DFT results

When Mg3HfZr2Ni6 (Immm, No. 71) is calculated with rev-vdW-DF2 (remark: doubtful: it includes the strain energy of another functional's geometry), the energy of mixing from MgZrNi2 and MgHfNi2 in the Fm-3m structure is 0.314 meV/atom.